Relaxed structures from a DFT study of the reaction SiH2(g) → SiH2* (addition to dangling bonds; the Si atom bridges the two sites) at two bonded surface atoms (bare C and bare C) on otherwise H-covered diamond(110)

They can include metastable forms and reference structures, such as a clean host or a free molecule. Learned potentials proposed many of the starting structures, and made any amorphous part.

A slab (C96H46), relaxed in r2SCAN+rVV10 with the first 48 atoms held:
142
Lattice="10.0618 0 0 0 10.6722 0 0 0 20" pbc="T T F"
H 0 0.266 6
H 2.515 0.266 6
H 5.031 0.266 6
H 7.546 0.266 6
H 1.258 2.402 6
H 3.773 2.402 6
H 6.289 2.402 6
H 8.804 2.402 6
H 0 3.823 6
H 2.515 3.823 6
H 5.031 3.823 6
H 7.546 3.823 6
H 1.258 5.96 6
H 3.773 5.96 6
H 6.289 5.96 6
H 8.804 5.96 6
H 0 7.381 6
H 2.515 7.381 6
H 5.031 7.381 6
H 7.546 7.381 6
H 1.258 9.517 6
H 3.773 9.517 6
H 6.289 9.517 6
H 8.804 9.517 6
C 0 0.889 6.882
C 2.515 0.889 6.882
C 5.031 0.889 6.882
C 7.546 0.889 6.882
C 1.258 1.779 6.882
C 3.773 1.779 6.882
C 6.289 1.779 6.882
C 8.804 1.779 6.882
C 0 4.447 6.882
C 2.515 4.447 6.882
C 5.031 4.447 6.882
C 7.546 4.447 6.882
C 1.258 5.336 6.882
C 3.773 5.336 6.882
C 6.289 5.336 6.882
C 8.804 5.336 6.882
C 0 8.004 6.882
C 2.515 8.004 6.882
C 5.031 8.004 6.882
C 7.546 8.004 6.882
C 1.258 8.893 6.882
C 3.773 8.893 6.882
C 6.289 8.893 6.882
C 8.804 8.893 6.882
C 1.259 2.668 8.125
C 3.774 2.673 8.124
C 6.289 2.668 8.124
C 8.804 2.669 8.126
C 0 3.556 8.126
C 2.515 3.558 8.124
C 5.03 3.553 8.124
C 7.546 3.557 8.125
C 1.256 6.23 8.124
C 3.772 6.231 8.123
C 6.289 6.23 8.124
C 8.803 6.227 8.126
C -0.001 7.115 8.126
C 2.514 7.116 8.126
C 5.031 7.116 8.125
C 7.546 7.115 8.127
C 1.258 9.783 8.127
C 3.773 9.782 8.125
C 6.29 9.782 8.126
C 8.805 9.782 8.126
C 0.001 10.67 8.126
C 2.516 10.668 8.124
C 5.032 10.667 8.123
C 7.548 10.668 8.124
C 0.002 0.892 9.388
C 2.516 0.883 9.388
C 5.034 0.882 9.384
C 7.55 0.887 9.383
C 3.776 1.743 9.401
C 1.261 1.775 9.386
C 6.294 1.763 9.376
C 8.805 1.776 9.386
C -0.001 4.45 9.386
C 2.51 4.462 9.376
C 5.028 4.482 9.401
C 7.543 4.451 9.386
C 1.254 5.338 9.383
C 3.77 5.344 9.384
C 6.289 5.342 9.388
C 8.802 5.333 9.388
C 0 8.007 9.39
C 2.516 8.006 9.391
C 5.031 8.007 9.389
C 7.545 8.006 9.392
C 1.259 8.892 9.392
C 3.773 8.89 9.389
C 6.288 8.891 9.391
C 8.804 8.89 9.39
C 3.794 2.758 10.523
C 5.01 3.466 10.521
C 1.267 2.686 10.614
C 6.278 2.682 10.605
C 8.801 2.687 10.617
C 0.003 3.539 10.617
C 2.527 3.544 10.605
C 7.538 3.54 10.614
C 1.257 6.242 10.619
C 3.775 6.241 10.62
C 6.286 6.241 10.621
C 8.804 6.241 10.621
C -0.001 7.096 10.62
C 2.516 7.093 10.625
C 5.03 7.095 10.62
C 7.545 7.093 10.626
C 1.259 9.805 10.626
C 3.774 9.802 10.62
C 6.288 9.804 10.625
C 8.805 9.802 10.62
C 0.001 10.656 10.621
C 2.519 10.657 10.621
C 5.029 10.657 10.62
C 7.547 10.655 10.619
H 2.546 0.612 11.52
H 5.002 0.614 11.517
H 7.548 0.586 11.53
H 10.06 0.584 11.534
H 1.273 2.093 11.531
H 6.262 2.092 11.522
H 8.801 2.091 11.533
H 0.003 4.134 11.533
H 2.542 4.133 11.522
H 7.531 4.133 11.531
H 1.256 5.64 11.53
H 3.802 5.611 11.517
H 6.258 5.614 11.52
H 8.806 5.642 11.534
H -0.001 7.692 11.536
H 2.514 7.691 11.54
H 5.029 7.692 11.536
H 7.547 7.69 11.541
H 1.257 9.207 11.541
H 3.775 9.206 11.536
H 6.29 9.207 11.54
H 8.805 9.206 11.536

A slab (C96H48Si), relaxed in r2SCAN+rVV10 with the first 48 atoms held:
145
Lattice="10.0618 0 0 0 10.6722 0 0 0 20" pbc="T T F"
H 0 0.266 6
H 2.515 0.266 6
H 5.031 0.266 6
H 7.546 0.266 6
H 1.258 2.402 6
H 3.773 2.402 6
H 6.289 2.402 6
H 8.804 2.402 6
H 0 3.823 6
H 2.515 3.823 6
H 5.031 3.823 6
H 7.546 3.823 6
H 1.258 5.96 6
H 3.773 5.96 6
H 6.289 5.96 6
H 8.804 5.96 6
H 0 7.381 6
H 2.515 7.381 6
H 5.031 7.381 6
H 7.546 7.381 6
H 1.258 9.517 6
H 3.773 9.517 6
H 6.289 9.517 6
H 8.804 9.517 6
C 0 0.889 6.882
C 2.515 0.889 6.882
C 5.031 0.889 6.882
C 7.546 0.889 6.882
C 1.258 1.779 6.882
C 3.773 1.779 6.882
C 6.289 1.779 6.882
C 8.804 1.779 6.882
C 0 4.447 6.882
C 2.515 4.447 6.882
C 5.031 4.447 6.882
C 7.546 4.447 6.882
C 1.258 5.336 6.882
C 3.773 5.336 6.882
C 6.289 5.336 6.882
C 8.804 5.336 6.882
C 0 8.004 6.882
C 2.515 8.004 6.882
C 5.031 8.004 6.882
C 7.546 8.004 6.882
C 1.258 8.893 6.882
C 3.773 8.893 6.882
C 6.289 8.893 6.882
C 8.804 8.893 6.882
C 1.257 2.668 8.124
C 3.774 2.674 8.123
C 6.289 2.669 8.123
C 8.804 2.669 8.124
C 0 3.556 8.125
C 2.515 3.557 8.123
C 5.032 3.555 8.141
C 7.546 3.557 8.124
C 1.257 6.228 8.124
C 3.775 6.227 8.125
C 6.287 6.227 8.126
C 8.804 6.227 8.126
C 0 7.115 8.126
C 2.515 7.114 8.126
C 5.031 7.115 8.126
C 7.546 7.114 8.127
C 1.257 9.784 8.125
C 3.773 9.783 8.124
C 6.289 9.783 8.125
C 8.805 9.783 8.124
C 0 10.67 8.124
C 2.515 10.669 8.123
C 5.03 10.669 8.122
C 7.548 10.668 8.123
C 0 0.89 9.384
C 2.513 0.886 9.384
C 5.033 0.885 9.38
C 7.549 0.888 9.381
C 1.257 1.773 9.383
C 3.773 1.755 9.395
C 6.291 1.769 9.37
C 8.805 1.775 9.384
C 10.061 4.45 9.386
C 2.512 4.454 9.374
C 5.033 4.467 9.42
C 7.545 4.45 9.386
C 1.256 5.335 9.385
C 3.772 5.337 9.393
C 6.29 5.339 9.394
C 8.803 5.334 9.387
C 0.001 8.008 9.388
C 2.515 8.01 9.387
C 5.031 8.01 9.388
C 7.547 8.009 9.388
C 1.258 8.894 9.389
C 3.773 8.893 9.387
C 6.288 8.894 9.389
C 8.805 8.891 9.387
C 3.772 2.73 10.534
C 1.255 2.68 10.613
C 6.298 2.659 10.598
C 8.804 2.685 10.614
C 0 3.538 10.615
C 2.512 3.53 10.608
C 7.544 3.534 10.609
C 1.258 6.244 10.618
C 8.803 6.243 10.62
C 3.77 6.251 10.615
C 6.291 6.251 10.619
C 0 7.096 10.619
C 2.513 7.101 10.618
C 5.031 7.101 10.618
C 7.548 7.101 10.621
C 1.26 9.807 10.624
C 3.774 9.805 10.618
C 6.287 9.806 10.623
C 8.805 9.801 10.617
C 0 10.656 10.618
C 2.519 10.66 10.619
C 5.029 10.661 10.617
C 7.548 10.654 10.617
C 5.019 3.499 10.666
H 2.546 0.613 11.519
H 5.002 0.612 11.518
H 7.555 0.578 11.533
H 10.058 0.583 11.532
H 6.343 2.028 11.484
H 1.26 2.088 11.53
H 8.802 2.091 11.531
H 0.002 4.132 11.532
H 2.504 4.136 11.507
H 7.53 4.123 11.531
H 1.261 5.647 11.534
H 6.283 5.65 11.534
H 8.801 5.646 11.535
H 3.767 5.658 11.532
H 0.001 7.692 11.535
H 2.513 7.697 11.534
H 5.029 7.695 11.535
H 7.55 7.697 11.536
H 1.259 9.21 11.539
H 3.775 9.211 11.535
H 6.287 9.21 11.538
H 8.805 9.205 11.533
Si 4.918 3.785 12.58
H 5.233 2.458 13.188
H 3.61 4.199 13.166
